DFT results

According to transition-state theory on HSE06-D3(BJ)//r2SCAN+rVV10, the reaction AlH3(NMe3) → AlH3* + NMe3 (AlH3(NMe3) = trihydrido(trimethylamine)aluminium) on amorphous SiO₂ with 4.1 OH/nm² (1.45 nm² cell, gas at 10 Pa) (remark: r2SCAN+rVV10 missed its lab check on sticking probabilities; one patch of a glass that a learned potential made; the saddle may be that of another motion; the slab has a lower form) has a log k (base 10, k in s⁻¹) for the surface reaction from the adsorbed state at 250 °C of 4.8.

According to transition-state theory on HSE06-D3(BJ)//r2SCAN+rVV10, the reaction Hf(NMe2)4 → HfC8H24N4(H)* (in which the surface's O-H bond parts, with what it took from the surface in brackets; Hf(NMe2)4 = tetrakis(dimethylamido)hafnium) at a full inhibitor layer of phenylphosphonic acid (bound by PhPO3H2 + OH* → PC6H5O3* + H* + H2O; 3.3 per nm²) on amorphous HfO2 with 6.7 OH per nm² (1.19 nm² cell, gas at 10 Pa) (remark: not checked against measurements; one patch of a glass that a learned potential made; with estimated vibrations) has a log k (base 10, k in s⁻¹) for the surface reaction from the adsorbed state at 250 °C of -2.4.

According to transition-state theory on optB88-vdW//r2SCAN+rVV10, the reaction Ru(tmm)(CO)3 → Ru(tmm)(CO)2* + CO* (Ru(tmm)(CO)3 = tricarbonyl(trimethylenemethane)ruthenium) at a full inhibitor layer of isopropanol (bound by iPrOH → C3H7O* + ½ H2; 3.4 per nm²) on clean (111) surface of copper (1.48 nm² cell, gas at 10 Pa) (remark: not checked against measurements; from a constrained structure, not a true saddle; the inhibitors move aside, over an unknown barrier; the product can fall back, so it assumes a further step that takes 1 s; the top may be a constrained point on the way into the layer; with estimated vibrations) has a log10 of the net rate per site in s⁻¹ at 150 °C, for this reaction in the absence of competing ones of -22.0, a log10 of the net rate per site in s⁻¹ at 250 °C, for this reaction in the absence of competing ones of -20.3 and a log10 of the net rate per site in s⁻¹ at 350 °C, for this reaction in the absence of competing ones of -19.1.

At the transition-state theory on r2SCAN+rVV10 level, the reaction N-H* + Ru(C6H6)(chd) → N-Ru(C6H6)(chd·H)* (Ru(C6H6)(chd) = (benzene)(1,3-cyclohexadiene)ruthenium) on OH- and NH-terminated β-Si₃N₄(0001) (6.0 OH/nm², 6.0 NH/nm²) (1.50 nm² cell, gas at 10 Pa) (remark: this method missed its lab check on sticking probabilities; a higher saddle may lie on the way; a lower path may exist; a spin crossing wasn't calculated; other bonds change too; the path runs on past a lower product; the product can fall back, so it assumes a further step that takes 1 s; the saddle may be that of another motion; the slab has a lower form; with estimated vibrations) shows a log10 of the net rate per site in s⁻¹ at 150 °C, for this reaction in the absence of competing ones of -41.5, a log10 of the net rate per site in s⁻¹ at 250 °C, for this reaction in the absence of competing ones of -36.4, a log10 of the net rate per site in s⁻¹ at 350 °C, for this reaction in the absence of competing ones of -32.9 and a log10 of the net rate per site in s⁻¹ at 450 °C, for this reaction in the absence of competing ones of -30.3.

At the r2SCAN+rVV10 level, the reaction MoF6 → MoF5* + F* on clean (111) surface of iridium (1.02 nm² cell) (remark: this method missed its lab check on barriers; a higher saddle may lie on the way; the saddle may be that of another motion) shows an ETS − E(separated reactants) of -0.79 eV.

According to transition-state theory on optB88-vdW//r2SCAN+rVV10, the reaction MoOCl(μ-O)* + H2 → MoHO(μ-O)* + HCl on Si(100)-(2×1), with one H on each dimer atom, carrying the product of Si-H* + MoO2Cl2 → Si-MoO2Cl* + HCl (with one of its O inserted into a bond of the surface) (1.18 nm² cell, gas at 10 Pa) (remark: not checked against measurements; a barrierless path may exist; a lower path may exist; a spin crossing wasn't calculated; a structure isn't fully relaxed; the precursor's own reaction is doubtful) has a log10 of the reactive sticking probability at 250 °C of -15.9.

At the r2SCAN+rVV10 level, H2 adsorbed on a full inhibitor layer of methanesulfonic acid (bound by MeSO3H → CH3SO3* + ½ H2; 5.9 per nm²) on bare Mo(110) (1.54 nm² cell) (remark: this method missed its lab check on layers' densities and losses) shows an energy of molecular adsorption, with negative values meaning bound of -0.34 eV.

According to transition-state theory on r2SCAN+rVV10, NH3 adsorbed on a full inhibitor layer of butanethiol (bound by BuSH → C4H9S* + ½ H2; 6.1 per nm²) on clean (110) surface of tungsten (1.48 nm² cell, gas at 10 Pa) (remark: this method missed its lab check on layers' densities and losses; includes a rearrangement of the surface) has a log10(θ) at adsorption-desorption equilibrium for the intact molecule, 250 °C, reactions ignored of -11.8.

At the transition-state theory on rev-vdW-DF2//r2SCAN+rVV10 level, HfCl4 adsorbed on a full inhibitor layer of butylphosphonic acid (bound by BuPO3H2 + OH* → PC4H10O3* + H2O; 1.4 per nm²) on amorphous WO3 with 4.1 OH per nm² (a model of tungsten's native oxide) (1.46 nm² cell) (remark: not checked against measurements; one patch of a glass that a learned potential made; the adsorbed precursor has a lower state, perhaps behind a barrier; with estimated vibrations) shows an activation energy of non-dissociative desorption at 250 °C (Arrhenius) of 0.90 eV, a log10 of the rate constant for non-dissociative desorption in s⁻¹ at 150 °C of 6.7, a log10 of the rate constant for non-dissociative desorption in s⁻¹ at 250 °C of 8.8 and a log10 of the rate constant for non-dissociative desorption in s⁻¹ at 350 °C of 10.1.

According to optB88-vdW//r2SCAN+rVV10, the reaction Ru(tmm)(CO)3 → Ru(tmm)(CO)2* + CO (Ru(tmm)(CO)3 = tricarbonyl(trimethylenemethane)ruthenium) at a full inhibitor layer of (dimethylamino)trimethylsilane (bound by SiMe3(NMe2) + H* → SiC3H9* + C2H7N; 2.7 per nm²), less one molecule per cell, on amorphous MoO₃ surface bearing 4.1 OH groups per square nanometer, a model of the native oxide on Mo metal (1.46 nm² cell) (remark: not checked against measurements; from a constrained structure, not a true saddle; one patch of a glass that a learned potential made) has a ΔETS, inhibited minus uninhibited surface, each at its best site of 0.26 eV.

At the transition-state theory on optB88-vdW//r2SCAN+rVV10 level, MoO2Cl2 adsorbed on a full inhibitor layer of methanethiol (bound by MeSH → CH3S* + ½ H2; 6.2 per nm²) on clean TiN(100) (1.78 nm² cell, gas at 10 Pa) (remark: not checked against measurements; it binds more strongly between the inhibitors; its electronic state is in doubt; rates may be too high at low temperature; with estimated vibrations) shows a log10(θ) at adsorption-desorption equilibrium for the intact molecule, 400 °C, reactions ignored of -8.8.

At the transition-state theory on optB88-vdW//r2SCAN+rVV10 level, the reaction Ru-[C4H10Si]* + HfCl4 → Ru-HfCl3* + [C4H10Si]Cl at a full inhibitor layer of butylsilane (bound by SiH3(nBu) → SiC4H10* + H2; 6.3 per nm²) on clean (0001) surface of ruthenium (1.57 nm² cell, gas at 10 Pa) (remark: not checked against measurements; from a constrained structure, not a true saddle; the final products' energy is unknown; the reference layer relaxed to a lower form; with estimated vibrations) shows a log10 of the net rate per site in s⁻¹ at 150 °C, for this reaction in the absence of competing ones of -58.3, a log10 of the net rate per site in s⁻¹ at 250 °C, for this reaction in the absence of competing ones of -47.3 and a log10 of the net rate per site in s⁻¹ at 350 °C, for this reaction in the absence of competing ones of -39.8.

According to r2SCAN+rVV10, the reaction MoO2Cl2 → MoO2Cl* + Cl* on unpassivated (010)-oriented NiSi (Pnma axes, with b the smallest lattice constant) (1.13 nm² cell) (remark: this method missed its lab check on barriers; a higher saddle may lie on the way; its electronic state is in doubt; the path was followed in a higher electronic state; the saddle may be that of another motion; the slab has a lower form) has an ETS − E(separated reactants) of -2.31 eV.

At the transition-state theory on r2SCAN+rVV10 level, tris(acetylacetonato)ruthenium adsorbed on hydroxylated monoclinic ZrO2(-111), with 4.5 bridging OH per nm² (1.33 nm² cell) (remark: not checked against measurements; a lower, reacted state exists) shows an activation energy of non-dissociative desorption at 250 °C (Arrhenius) of 1.25 eV, a log10(A_des / s⁻¹) for molecular desorption at 250 °C of 20.6, a log10 of the rate constant for non-dissociative desorption in s⁻¹ at 150 °C of 5.7, a log10 of the rate constant for non-dissociative desorption in s⁻¹ at 250 °C of 8.6, a log10 of the rate constant for non-dissociative desorption in s⁻¹ at 350 °C of 10.5 and a log10 of the rate constant for non-dissociative desorption in s⁻¹ at 450 °C of 11.9.

At the transition-state theory on optB88-vdW//r2SCAN+rVV10 (no better than guessing on published processes) level, the initial uptake of bis(ethylbenzene)molybdenum with no inhibitor on bare Mo(110) surface versus the bare amorphous HfO₂ surface (precursor at 10 Pa) (remark: r2SCAN+rVV10 missed its lab check on sticking probabilities; first steps on ideal surfaces, not a film's selectivity; one patch of a glass that a learned potential made; this approach missed its lab check on selectivity; uptake on Mo(110) may be too high; uptake on bare HfO2 is rough) shows a log10 uptake-rate selectivity of Mo(110) over bare HfO₂ at 250 °C of 7.8 and a log10 uptake-rate selectivity of Mo(110) over bare HfO₂ at 350 °C of 7.5.

According to rev-vdW-DF2//r2SCAN+rVV10, the reaction C5H7O2* + H2 → Hacac + H* at a full inhibitor layer of acetylacetone (enol) (bound by Hacac → C5H7O2* + ½ H2; 2.4 per nm²) on clean (111) surface of platinum (1.67 nm² cell) (remark: r2SCAN+rVV10 missed its lab check on layers' densities and losses; the saddle may be that of another motion) has a barrier height measured from the adsorbed state of 0.38 eV, an ETS − E(separated reactants) of 0.31 eV and a largest step barrier relative to a minimum on the path of 0.91 eV.